Computed values

| Compound | Symmetry | System | measured | Theory | Remark | ΔH_f [eV/atom] |
|---|---|---|---|---|---|---|
| ordered Ta0.75Nb0.25C | Cmmm, No. 65 | - | - | PW91 | doubtful: it includes the strain energy of another functional's geometry | -0.64 |
| GeSi2C2 | R3m, No. 160 | - | - | LDA | doubtful: it includes the strain energy of another functional's geometry | 0.58 |
| Ga2AlSb3 | P63mc | - | - | LAK | doubtful: it includes the strain energy of another functional's geometry | -0.26 |
| δ-NbN | - | - | NbN (phase not stated): formation enthalpy = -236.4 kJ/mol (298.15 K) | SevenNet-0 (machine-learned potential) | - | -0.91 |
| BaSrNb2O6 | P4/mmm, No. 123 | - | - | RPBE | doubtful: it includes the strain energy of another functional's geometry | -2.64 |
| IrPtNi2Si4 | Pm | - | - | PBEsol | - | -0.68 |
| NaLaZr2O6 | Imm2, No. 44 | - | - | r²SCAN | - | -3.46 |
| AgGaSeTe | I2_12_12_1, No. 24 | - | - | PBEsol | - | -0.30 |
| ordered GaSe0.5S0.5 | P3m1, No. 156 | P3m1 atomic arrangement with 17% mixed pairs | - | PBE+D3(BJ) | - | -0.64 |
| Cd4SSeTe2 | P3m1, No. 156 | - | - | PBE | - | -0.51 |
| ZrGeO4 | P2_12_12, No. 18 | - | - | SevenNet-0 (machine-learned potential) | - | -2.42 |
| Sc2In2YAlN6 | Cm, No. 8 | - | - | LDA | doubtful: it includes the strain energy of another functional's geometry | -1.24 |